[DFT-r2SCAN] O vacancy near the interface of orthorhombic Hf₀.₅Zr₀.₅O₂(100) on amorphous Al₂O₃, 0.8 Å into the orthorhombic Hf0.5Zr0.5O2 from interface 1, at a site bonded to 1 Al + 1 Hf + 1 Zr (remark: one site in one model; shallow levels aren't counted): equilibrium defect charge state for E_F at the orthorhombic Hf₀.₅Zr₀.₅O₂ VBM = 2 e, thermodynamically stable charge state at E_F = E_CBM of orthorhombic Hf₀.₅Zr₀.₅O₂ = 0.00 e